Computed values

tetragonal HfZrN2 [P4/mmm], (1 1 0) surface, film thickness 9.0 Å by PBE (remark: doubtful: it includes the strain energy of another functional's geometry) => surface energy per unit area 1.49 J/m2
tetragonal RuCoNiCu [I-4m2], (1 0 0) surface, film thickness 7.1 Å by SevenNet-0 (machine-learned potential) => surface energy per unit area 1.78 J/m2
4H-Ag [P63/mmc], (0001) surface, 11.8 Å film by r2SCAN => surface energy per unit area 0.89 J/m2 [expt.: Ag (Fm-3m): mean surface energy 1.14 J/m² (crystal-vapour)]
hexagonal AgAl [P-6m2], (11-20) surface, film thickness 5.8 Å by PBEsol => surface energy per unit area 1.04 J/m2
orthorhombic PtNi2 [Immm], (0 0 1) surface, film thickness 15.5 Å by PBEsol => surface energy per unit area 2.35 J/m2
orthorhombic Ta2NbGe6 [C222], (0 0 1) surface, film thickness 20.4 Å by r2SCAN (remark: doubtful: it includes the strain energy of another functional's geometry) => surface energy per unit area 1.89 J/m2
CuPt-ordered InGaSb2 [R3m], (11-20) surface, 6.7 Å film by MACE-MPA-0+D3(BJ) (machine-learned potential) => surface energy per unit area 0.59 J/m2
orthorhombic In2GaAsSb2 [Imm2], (0 1 0) surface, film thickness 8.6 Å by PET-MAD-S 1.6 (machine-learned potential) => surface energy per unit area 0.39 J/m2
trigonal MgZnO2 [P3m1], (11-20) surface, film thickness 6.5 Å by rigid-ion Morse (force field) => surface energy per unit area 1.27 J/m2
monoclinic BiSb3Se3Te3 [Cm], (0 1 0) surface, film thickness 4.2 Å by PBE => surface energy per unit area 0.14 J/m2
orthorhombic TiIrO4 [Cmmm], (0 1 0) surface, film thickness 12.9 Å by revPBE (remark: doubtful: it includes the strain energy of another functional's geometry) => surface energy per unit area 0.66 J/m2
tetragonal Ti2CN [P4/mmm], (1 1 0) surface, film thickness 4.2 Å by PET-OMat-S (machine-learned potential) => surface energy per unit area 1.48 J/m2